With BEEF-vdW, we obtain for Co3Ag2Al (C2/m) a total magnetic moment per atom of 0.81 μ_B/atom.
Calculations on CdMnP (P4/nmm, no. 129) with PBEsol yield a total magnetic moment per atom of 0.13 μ_B/atom.
With PBEsol, we obtain for Fe8SbAs2P (Imm2, no. 44) a total magnetic moment per atom of 1.06 μ_B/atom.
Calculations on Fe3GaGe2 (Cmmm, no. 65) with PBEsol yield a total magnetic moment per atom of 0.73 μ_B/atom.
With HSE06, we obtain for MnZnSn2O6 (R3, no. 146) a total magnetic moment per atom of 0.50 μ_B/atom.
Calculations on CrMn2Si (Fm-3m) (on the lattice of WMn2Si) with r2SCAN (remark: doubtful) yield a total magnetic moment per atom of 0.74 μ_B/atom.
Calculations on MnFe2ZnN (P4/mmm, no. 123) (+2% biaxial strain in (110), no Poisson relaxation) with r2SCAN+rVV10 yield a total magnetic moment per atom of 1.64 μ_B/atom.
Calculations on BaMn2Sb2 (I4/mmm, no. 139) with LDA (remark: not the ground state) yield a total magnetic moment per atom of 1.31 μ_B/atom.
Calculations on CaHgNi4 (F-43m) with PBEsol yield a total magnetic moment per atom of 0.04 μ_B/atom.
With PBEsol, we obtain for NiZn2Si (I-4m2, no. 119) (lattice parameters set to NiCu2Si values) a total magnetic moment per atom of 0.00 μ_B/atom.
Calculations on Cs2MoF5 (P4/mmm) (+1.5% biaxial strain in the (001) plane) with LDA (remark: not the ground state) yield a total magnetic moment per atom of 0.38 μ_B/atom.
With OFR2, we obtain for Sr4MnCuO6 (C2/m, no. 12) a total magnetic moment per atom of 0.33 μ_B/atom.
Calculations on AlB2-type chromium diboride (P6/mmm, no. 191) ((11-20) plane strained biaxially by +0.75%) with vdW-DF2 yield a total magnetic moment per atom of 0.56 μ_B/atom.
With r2SCAN, we obtain for Ni9CuAg2 (C2/m, no. 12) a total magnetic moment per atom of 0.52 μ_B/atom.
Calculations on Mn3Si (Fm-3m) (-1.2% uniaxial strain along [001]) with AM05 yield a total magnetic moment per atom of 0.29 μ_B/atom.
Calculations on Fe3Zn (P4/mmm, no. 123) with HSE06 yield a total magnetic moment per atom of 2.18 μ_B/atom.
Calculations on Ni4Ag4Ge (I4/mmm, no. 139) with PBEsol yield a total magnetic moment per atom of 0.03 μ_B/atom.
With r2SCAN, we obtain for Mg5VO6 (C2/m, no. 12) a total magnetic moment per atom of 0.25 μ_B/atom.
Calculations on PtNO2F6 (Cmmm, no. 65) (under 3 GPa pressure) with HSE06+D3(BJ) yield a total magnetic moment per atom of 0.10 μ_B/atom.
Calculations on L12 MnNi3 (Pm-3m) (-0.8% biaxial strain in the (001) plane) with LDA yield a total magnetic moment per atom of 1.06 μ_B/atom. In the lab, unstrained MnNi3 (Cu3Au type (L1_2), Pm-3m) shows a saturation moment per atom of 1.02 μB.
Calculations on CoAl4 (R-3m, no. 166) with LDA yield a total magnetic moment per atom of 0.08 μ_B/atom.
With LDA, we obtain for TiNbCoSi2 (I-4m2, no. 119) a total magnetic moment per atom of 0.29 μ_B/atom.
With PBEsol+SOC, we obtain for PdFe8 (I4/mmm, no. 139) a total magnetic moment per atom of 2.34 μ_B/atom.
Calculations on Co4Ag (Immm) with PBEsol yield a total magnetic moment per atom of 1.32 μ_B/atom.